First-principles data

compound & symmetry & case & theory & result \\
\hline
Ta-Nb-Mo compound TaNb2Mo3 & Cmmm, no. 65 & - & mBEEF & density of states within about 0.2 eV of the Fermi level 0.565 states/eV per atom \\
hafnium zinc tin carbide Hf4ZnSnC2 & P-6m2, no. 187 & - & GGA-PBEsol & density of states within about 0.2 eV of the Fermi level 0.453 states/eV per atom; shear modulus (Hill average) 86.53 GPa; Young's modulus (Hill average) 215.3 GPa; elastic constant C11 282.4 GPa; elastic constant C12 82.51 GPa; elastic constant C13 73.74 GPa \\
V-Ga compound V5Ga & Cmmm, no. 65 & - & SOGGA & density of states within about 0.2 eV of the Fermi level 1.024 states/eV per atom \\
vanadium indium oxide V3InO6 & R3, no. 146 & - & SOGGA & density of states within about 0.2 eV of the Fermi level 0.647 states/eV per atom; spin polarisation near the Fermi level 99.98 %; largest spin moment on one atom 1.884 μB \\
Ta-Cu-Pd-Al compound Ta2CuPdAl2 & C2/m, no. 12 & - & WC & density of states within about 0.2 eV of the Fermi level 0.682 states/eV per atom \\
W2N & R-3m & at 8 GPa & r²SCAN & density of states within about 0.2 eV of the Fermi level 0.532 states/eV per atom; mean Fermi velocity 4.100 10⁵ m/s \\
MoPtAl2 & P4/mmm & -1% biaxial strain in the (001) plane & HSEsol+SOC & density of states within about 0.2 eV of the Fermi level 0.409 states/eV per atom; mean Fermi velocity 3.316 10⁵ m/s; energy relative to the unstrained cell 3.354 meV/atom; mean in-plane stress, positive in tension -3.727 GPa \\
TaTi2S5Se & P3m1, no. 156 & under 6 GPa & HISS & density of states within about 0.2 eV of the Fermi level 0.224 states/eV per atom \\
Ag-Cd compound Ag3Cd & Pm-3m, no. 221 & - & OFR2 & density of states within about 0.2 eV of the Fermi level 0.267 states/eV per atom; mean Fermi velocity 12.83 10⁵ m/s \\
In-Ga-Bi compound InGaBi2 & P-4m2, no. 115 & at the lattice parameters of InGaSb2 & HSE & density of states within about 0.2 eV of the Fermi level 0.018 states/eV per atom \\
Sc-Au-Zn compound Sc2AuZn & P4/mmm, no. 123 & - & GGA-PBEsol & density of states within about 0.2 eV of the Fermi level 0.544 states/eV per atom; mean Fermi velocity 3.587 10⁵ m/s; shear modulus (Hill average) 50.95 GPa; Young's modulus (Hill average) 131.0 GPa; Drude plasma energy (mean over directions) 3.442 eV; Drude plasma energy (in the basal plane) 2.730 eV \\
Ir-Li-In compound IrLiIn2 & Fm-3m, no. 225 & - & GGA-PBEsol & density of states within about 0.2 eV of the Fermi level 0.364 states/eV per atom; mean Fermi velocity 8.957 10⁵ m/s; Drude plasma energy (mean over directions) 6.952 eV; resistivity times mean free path, ρλ (mean over directions) 9.605 10⁻¹⁶ Ω m² \\